Computed values

Crystal	Case	Method	Remark	Result
pre-reaction complex of the gas-phase oxidative addition Ru(C6H6) + H2O → RuH(C6H6)(OH)	triplet spin state	ωB97X-D3(BJ) (ωB97X-V for some structures)	-	molar entropy at 298 K and 1 bar referenced to the isolated reactants -97.1 J/(mol K)
clean (-111) face of ZrO2 in the monoclinic phase	etch step PF3(g) → F (on 1 Zr) + PF2 (on 1 O and 2 Zr) (PF3 breaking its P-F bond), periodic slab with a lateral area of 1.33 nm²	r2SCAN+rVV10	the saddle covers only a later part of the step	vibrational zero-point correction to the saddle-point energy relative to the infinitely separated reactants 0.02 eV